HfZrMo2Si2 in Pmc21, neutral interstitial oxygen atom (O_i), 24-atom supercell, referenced to the pure elements by r²SCAN -> formation enthalpy -2.67 eV
ordered Ga0.5Al0.5As in P2/m, neutral missing aluminum atom (V_Al), 32-atom supercell, referenced to the pure elements by GGA-PBEsol -> formation enthalpy 2.24 eV
KBa3Ru2O9 in P63/mmc, neutral missing oxygen atom (V_O) (6-fold site), 30-atom supercell, referenced to the pure elements by r²SCAN (remark: doubtful: it includes the strain energy of another functional's geometry) -> formation enthalpy 2.74 eV
CoNiSi4 in Pmmn, neutral missing cobalt atom (V_Co), 24-atom supercell, referenced to the pure elements by MACE-MPA-0 (machine-learned potential) -> formation enthalpy 2.77 eV